Calculated properties

Calculations on the band of the symmetric N-H stretch of NH2 bonded to Hf (the higher in wavenumber of 2 such; one mode per cell) at the reacting site before the step N-HfCl(NH2)2* + NH3 → N-Hf(NH2)3* + HCl (earlier: HfCl4 binds at N-H and loses Cl as HCl, then NH3 replaces the grafted group's Cl with NH2, releasing HCl (twice)) on β-Si₃N₄(0001) covered with NH₂ (6.0 nm⁻²) and NH (6.0 nm⁻²) (lateral cell size 1.5 nm²) with DFT-PBEsol (remark: not checked against measurements; rough, from few k-points) yield an IR band intensity per simulation cell (sum over both field directions parallel to the surface) of 19 km/mol. Calculations on the reactant complex of the gas-phase ligand exchange Ru(EtCp)(dmpd) + AlCl3 → Ru(EtCp)Cl + Al(dmpd)Cl2 (singlet; dmpd: 2,4-dimethylpentadienyl) with ωB97X-D3(BJ) yield a S − S(separated reactants) at 298 K and 1 bar of -191.4 J/(mol K), a length of the additional Ru-Al bond between the two reactants of 2.60 Å, an order of the additional ruthenium-aluminum bond between the two reacting species from Mayer analysis of 0.35 and a net charge of the first reactant fragment from Hirshfeld population analysis of 0.51 e. With binary-encounter-Bethe (BEB) theory on G0W0 levels//ωB97X-D3(BJ), we obtain for gaseous Ga(NCO)2 (name: bis(isocyanato)gallium) (remark: not checked against measurements) a Maxwellian electron-impact ionization rate coefficient at T_e = 2 eV of 2.1e-16 m³/s, a Maxwellian electron-impact ionization rate coefficient at T_e = 3 eV of 1.8e-15 m³/s, a Maxwellian electron-impact ionization rate coefficient at T_e = 5 eV of 1.3e-14 m³/s and a Maxwellian electron-impact ionization rate coefficient at T_e = 10 eV of 7.1e-14 m³/s. With transition-state theory with Eckart tunneling on CCSD(T)//ωB97X-D3(BJ), we obtain for the protolytic elimination of HCl from SiHCl₃ + PH₃ to form PH₂SiHCl₂ in the gas phase (remark: the same calculation in ωB97M-V missed its lab check on rates) a decadic logarithm of the reaction rate constant in cm³ per molecule per second at 100 °C in the high-pressure limit of -37.5, a decadic logarithm of the reaction rate constant in cm³ per molecule per second at 200 °C in the high-pressure limit of -32.3, a decadic logarithm of the reaction rate constant in cm³ per molecule per second at 300 °C in the high-pressure limit of -28.9 and a decadic logarithm of the reaction rate constant in cm³ per molecule per second at 400 °C in the high-pressure limit of -26.5. With HISS, we obtain for Cd substituting for Ga paired with a vacancy on the Ga sublattice in alpha-gallium nitride (total magnetic moment 2 μB for q = +2 and 1 μB for q = +1) (remark: the same atoms are lower as another defect; such values missed their lab check) a FWHM at 0 K of the luminescence from electron capture by a centre of charge +2 of 0.44 eV. Calculations on initially bare tetragonal SrTiO3(001), SrO-ended, after adsorbing 7.4 HF per nm² (1.21 nm² cell) with r2SCAN+rVV10 (remark: a rebuilt layer, which a real surface needn't reach; from a provisional projection) yield a mean ICOHP for H-O pairs where the added H binds to 1 O of -9.26 eV and a mean H-O bond order (ICOBI) for added H bonded to 1 O of 0.73. With DFT-r2SCAN, we obtain for a Ga atom (bonded to 5 O at 1.86 to 2.09 Å) in amorphous 4:1:1 indium-gallium-zinc oxide (pristine structure from quench run 7) (remark: such values missed their lab check; a learned potential made the glass; the sign means little, as η is near 1) a NQCC C_Q for Ga-71 of -24.9 MHz and a quadrupole asymmetry parameter η of 1. Calculations on monoclinic HfO₂, space group P21/c, doped with holmium (6.25% of cation sites) and containing 1.56% compensating oxygen vacancies (unstressed, disorder represented by a single Hf₃₀Ho₂O₆₃ quasirandom cell) with DFT-HSE06 (remark: not checked against measurements; 4f levels left out) yield a calculated energy band gap (counting any defect levels) of 5.4 eV. Calculations on the reaction Rh(acac)(cod)* + O* → Rh(cyclo[CCH2CH2CHCHCH2CH2CH])(acac)* + OH* on Rh(211) precovered with 7.9 O per nm² (1.78 nm² cell, acac: acetylacetonate, cod: 1,5-cyclooctadiene) with rev-vdW-DF2 (remark: this method missed its lab check on clean surfaces' barriers; the surface itself rearranges; the layer rearranges into a higher form than its reference, and a lower one may exist; the barrier may be too high, as the path starts above the reactants' lowest state) yield an E_TS − E_IS, with the reactants adsorbed separately as the initial state of 2.07 eV. With rev-vdW-DF2, we obtain for an ordered monolayer of the alcohol C4H10O (R-OH → RO* + ½ H2, R = butyl) on clean TiN(100) surface (molecular coverage 3.74 nm⁻², 1 per periodic cell) (remark: this kind of calculation missed its lab check; such tilts were far too large) a chain tilt angle from the surface normal of 65 °. With DFT-HSE06, we obtain for Ca substituting for Hf paired with Si substituting for Hf in monoclinic hafnium oxide (charge -1, spin 1/2, about C1 symmetry, nucleus: Hf with 7 O at 2.02 to 2.33 Å, 3.54 Å from the atom with the most spin) (remark: this charge is never the stable one; the isotropic part lacks core polarization) a ¹⁷⁷Hf principal hyperfine coupling constant (smallest in magnitude) of -8.31 MHz, an intermediate-magnitude principal value of the ¹⁷⁷Hf hyperfine tensor of -10.1 MHz and a ¹⁷⁷Hf A-tensor eigenvalue of largest magnitude of -10.7 MHz. Calculations on Te on O's site in monoclinic ZrO2 [P21/c] (charge +1, spin 1/2, on the O site with 3 Zr at a mean 2.09 Å, about C1 symmetry, nucleus: O with 4 Zr at 2.18 to 2.30 Å and 1 O at 2.51 Å, 2.88 Å from the atom with the most spin) with PBEsol on HSE06 geometries (remark: this charge is never the stable one) yield a ¹⁷O Fermi contact term of -23.9 MHz, an anisotropic ¹⁷O hyperfine coupling constant b (A∥ = a + 2b) of -7.08 MHz and a spin-up minus spin-down electron count in the atom's Voronoi cell of 0.056 electrons. Calculations on breakdown of SiH(CH₃)₃* into SiH(CH₃)₂* and CH₃* on an Ir(111) surface carrying a preadsorbed F layer of 11.6 atoms per nm² (simulation cell of 1.03 nm² in the surface plane) with r2SCAN+rVV10//rev-vdW-DF2 (remark: the same calculation in rev-vdW-DF2 missed its lab check on clean surfaces' barriers; only an estimate, as no saddle converged; the clean surface's value is doubtful; it binds differently on the clean surface) yield a ΔE_TS relative to the clean surface (gas-phase reference for both) of -2.61 eV. With DD-r2SCAN, we obtain for Ge substituting for Ga paired with Mg substituting for Ga in monoclinic gallium oxide (lowest-energy configuration for each charge state) (remark: the supercell may bias an open shell's anisotropy; not checked against measurements) a lowest principal value of the elastic dipole tensor for q = +1, E_F = E_VBM (positive = expansive) of 0.7 eV, an intermediate principal value of the force dipole tensor (elastic dipole, positive for dilation of the crystal) in the +1 charge state, E_F at the valence band top of 4.4 eV and a P_1 in the +1 charge state for E_F = E_v (elastic dipole principal values ordered P_1 ≥ P_2 ≥ P_3, positive for dilatation of the crystal) of 6.1 eV. Calculations on Au substituting for Ga in zinc-blende gallium phosphide (charge +1, spin 3/2, about Td symmetry, nucleus: P with 3 Ga at 2.36 to 2.37 Å and 1 Au at 2.42 Å, 2.42 Å from the atom with the most spin, mean of 4 alike) with DFT-HSE06 (remark: the ground state is unsure; the isotropic part lacks core polarization) yield an eigenvalue of A(³¹P) closest to zero of 11.0 MHz, an intermediate-magnitude principal value of the ³¹P hyperfine tensor of 11.0 MHz and a strongest principal phosphorus-31 hyperfine coupling of 112 MHz. With optB88-vdW//rev-vdW-DF2, we obtain for the reaction CH3F* → CH3* + F* on Al/Ru-terminated RuAl(110) (remark: not checked against measurements) a ΔE_r (each adsorbed species calculated separately) of -1.40 eV.